| formula | symmetry | system | theory | remark | result |
|---|---|---|---|---|---|
| Zn2Sn2As3P | C2, #5 | hole transport | r2SCAN + SOC | The undoped crystal's own electrons and holes change the coefficient by 10 μV/K or more up to 10¹⁸ per cm³ at 600 K and up to 10¹⁹ at 900 K, and the second set's often at heavier doping and lower temperature too. Those values hang on the gap, and on giving electrons and holes the same relaxation time. r2SCAN usually makes a gap too narrow. HSE06 gives these bands a gap of 0.95 eV | maximum PF/τ at 300 K 9.3 ×10¹⁰ W/(m K² s); maximum PF/τ at 600 K 33 ×10¹⁰ W/(m K² s); maximum PF/τ at 900 K 63 ×10¹⁰ W/(m K² s) |
| Sr2ZnP2 | Cmc21 | electrons | HSE06 + SOC | - | maximum PF/τ at 300 K with a Seebeck coefficient of at least 100 μV/K in magnitude 5.9 ×10¹⁰ W/(m K² s); maximum PF/τ at 600 K with a Seebeck coefficient of at least 100 μV/K in magnitude 16 ×10¹⁰ W/(m K² s) |
| BaYGaS4 | P21/m, #11 | hole transport | r2SCAN + SOC | - | maximum PF/τ at 300 K 11 ×10¹⁰ W/(m K² s); maximum PF/τ at 600 K 21 ×10¹⁰ W/(m K² s); maximum PF/τ at 900 K 28 ×10¹⁰ W/(m K² s) |
| BaCaGe | Pnma, #62 | negative charge carriers (e⁻) | HSE06 + SOC | - | maximum PF/τ at 300 K 2.8 ×10¹⁰ W/(m K² s); maximum PF/τ at 600 K 8.0 ×10¹⁰ W/(m K² s); maximum PF/τ at 900 K 16 ×10¹⁰ W/(m K² s) |